Computed values

- Co6ZrSnGe5 [P-6m2]: DFT (PBEsol) E_form -0.4 eV atom⁻¹
- HfW3O8 [P2/m]: DFT (LDA) (remark: doubtful: it includes the strain energy of another functional's geometry) E_form -2.6 eV atom⁻¹
- SnSiO4 [P2]: SCAN (remark: doubtful: it includes the strain energy of another functional's geometry) E_form -2.2 eV atom⁻¹
- Hf3N2O3 [Cmc21]: WC E_form -3.0 eV atom⁻¹
- Ge5Sn3 [P3m1]: PET-OMAD-S (machine-learned potential) E_form 0.0 eV atom⁻¹
- Hf2ZrTiO8 [Pmm2]: DFT (PBEsol) E_form -3.4 eV atom⁻¹
- Ga3Al3NP5 [Pmm2]: DFT (LDA) E_form -0.5 eV atom⁻¹
- rock-salt InP [Fm-3m]: DFT (r2SCAN) (remark: doubtful: it includes the strain energy of another functional's geometry) E_form -0.1 eV atom⁻¹; vs lab value: InP (F-43m): formation enthalpy = -22 kcal/mol
- RuAl2 [I4/mmm]: DFT (PBE) E_form -0.7 eV atom⁻¹
- Y10FeTl3 [P63/mmc]: DFT (PBE) E_form -0.2 eV atom⁻¹
- SRO214 (Sr2RuO4) [Fmmm]: r2SCAN+rVV10 (remark: doubtful: it includes the strain energy of another functional's geometry) E_form -2.4 eV atom⁻¹
- brownmillerite-type Sr2MnGaO5: PBE+U E_form -2.7 eV atom⁻¹
- B3AlN2As2 [P3m1]: rSCAN (remark: doubtful: it includes the strain energy of another functional's geometry) E_form -0.3 eV atom⁻¹
- Mn2AlC2 [Cmmm]: DFT (PBE) E_form 0.4 eV atom⁻¹
- Bi2STe2 [R3m]: PET-MAD-S 1.6 (machine-learned potential) (remark: doubtful: it includes the strain energy of another functional's geometry) E_form -0.3 eV atom⁻¹
- BaPbSn2O6 [Amm2]: vdW-DF E_form -1.9 eV atom⁻¹
- wolframite-type scandium orthotantalate: DFT (PBE) E_form -3.2 eV atom⁻¹
- LaBC [I4mm]: optB88-vdW E_form 0.0 eV atom⁻¹
- TiZr2O6 [P-3m1]: DFT (LDA) (remark: doubtful: it includes the strain energy of another functional's geometry) E_form -3.6 eV atom⁻¹
- CrTiHfN3 [P3m1]: DFT (r2SCAN) (remark: doubtful: it includes the strain energy of another functional's geometry) E_form -1.6 eV atom⁻¹
- MgCrF4 [Cmmm]: DFT (PBE) (remark: doubtful) E_form -2.9 eV atom⁻¹
- ScTi3Al12 [P4mm]: DFT (PBE) E_form -0.4 eV atom⁻¹
- cubic ZnIn2S4 [Fd-3m]: DFT (PBEsol) E_form -0.7 eV atom⁻¹
- Ga5Sb4Bi [R3m]: PBE+D3(BJ) (remark: doubtful: it includes the strain energy of another functional's geometry) E_form -0.1 eV atom⁻¹